Simulation summary

Zr$_{8}$CO$_{3}$ (space group No. 12) by r2SCAN → reflectance (λ = 450 nm) 44 %, reflectance (λ = 550 nm) 48 %, reflectance (λ = 633 nm) 51 %, reflectance (λ = 650 nm) 51 %
Na$_{2}$Tl$_{2}$B$_{10}$O$_{17}$ (space group No. 15) by r2SCAN → E$_{hull}$ 0.0 meV/atom, E$_{coh}$ per atom 6.18 eV/atom, mass per unit volume 3.73 g/cm³, ΔE$_{f}$ with SOC -2.413 eV/atom
NbVPd$_{14}$ (space group No. 123) by r2SCAN → NN V–Pd separation 2.71 angstrom, NN Nb–Pd separation 2.72 angstrom, first-neighbor distance r(Pd–Pd) 2.72 angstrom
Na3LiTh2Se6 (space group C2/m) by HSE06 → calculated minimum vertical gap between the valence and conduction bands 3.11 eV, calculated E$_{gap}$ with SO coupling 3.05 eV, calculated direct band gap with SOC 3.07 eV